{"compound": "CH2 on the hydroxylated (001) facet of anatase-phase TiO2 carrying 4.7 terminal OH groups per nm²", "system": "adsorbed without dissociation, 0.78/nm²", "method": "r2SCAN+rVV10", "remark": "the real surface's reconstruction is left out; at best metastable, as a reacted form is lower in r2SCAN+rVV10", "shortest C(adsorbate)-Ti(surface) bond length [Å]": 2.07, "shortest C(adsorbate)-O(surface) bond length [Å]": 1.42, "largest change in C-H bond length on adsorption [Å]": 0.011}
{"compound": "CO adsorbed on the Al-terminated Al3Ti(110) surface", "method": "rev-vdW-DF2", "shortest adsorbate-to-substrate C–Ti bond distance [Å]": 2.06, "C–O bond length in the adsorbate [Å]": 1.18}
{"compound": "CF on the TiN(111) surface passivated by a complete layer of NH where the next N layer would be", "system": "adsorbed without dissociation, 1.08/nm²", "method": "RPBE", "remark": "an idealized termination; at best metastable, as a reacted form is lower in r2SCAN+rVV10; a bond of the surface opens", "shortest C(adsorbate)-Ti(surface) bond length [Å]": 2.15}
{"compound": "CH3NH adsorbed on Si/Ti-terminated Ti5Si3(0001)", "method": "rev-vdW-DF2", "remark": "the program warned about an electronic state", "shortest adsorbate-to-substrate C–Ti bond distance [Å]": 2.55, "shortest adsorbate-to-substrate H–Ti bond distance [Å]": 2.06, "shortest adsorbate-to-substrate N–Ti bond distance [Å]": 2.13, "r_max(C–H), adsorbate-internal bonds [Å]": 1.13, "C–N bond length in the adsorbate [Å]": 1.48, "N–H bond length in the adsorbate [Å]": 1.04}
{"compound": "chd adsorbed on Si/Ti-terminated C54-TiSi2(131) (axes a < b < c)", "system": "chd: 1,3-cyclohexadiene", "method": "rev-vdW-DF2", "shortest adsorbate-to-substrate C–Ti bond distance [Å]": 2.27, "shortest adsorbate-to-substrate C–Si bond distance [Å]": 1.95, "d_max(C-C) within the adsorbate [Å]": 1.54}
{"compound": "CH2CHCHC on the γ-TiAl(110) surface terminated by Al", "method": "rev-vdW-DF2", "shortest adsorbate-to-substrate C–Ti bond distance [Å]": 2.01, "shortest adsorbate-to-substrate C–Al bond distance [Å]": 2.09, "d_max(C-C) within the adsorbate [Å]": 1.47, "C–H bond length in the adsorbate [Å]": 1.10}
{"compound": "CoCp(CO)2 adsorbed on bare Ti(0001)", "system": "coverage 0.84 per nm², intact", "method": "r2SCAN+rVV10", "remark": "partly dissociated, with a bond stretched by over 18%; may include a change of the slab's magnetic state; the slab's magnetism is unchecked; the slab's magnetism is probably much exaggerated", "shortest C(adsorbate)-Ti(surface) bond length [Å]": 2.03, "shortest Co(adsorbate)-Ti(surface) bond length [Å]": 2.43, "shortest O(adsorbate)-Ti(surface) bond length [Å]": 2.01, "largest change in Co-C bond length on adsorption [Å]": 0.763, "largest change in C-O bond length on adsorption [Å]": 0.269, "largest-magnitude change in C-C bond length on adsorption (signed) [Å]": 0.133}